DFT results

Compound & System & Theory & Remark & Minimum dE_f/dε over defect orientations for biaxial tensile strain in the (001) plane, q = +1, E$_F$ at the VBM [meV/%] & Maximum dE_f/dε over defect orientations for biaxial tensile strain in the (001) plane, q = +1, E$_F$ at the VBM [meV/%] & Strain derivative of the defect formation energy for uniaxial stress along [110] (tensile strain positive), charge state +1, E$_F$ at the VBM, minimum over defect orientations [meV/%] & Maximum strain derivative of the defect formation energy over orientations, uniaxial tension along [110], charge state +1, Fermi level at the VBM [meV/%] \\
\hline
cubic indium sesquioxide & point defect $\mathrm{Cu_{In}}$, in its lowest form at each charge & HSE06 hybrid DFT & the spin is unsure; the supercell may bias an open shell's anisotropy; not checked against measurements & 42 & 109 & 9 & 37 \\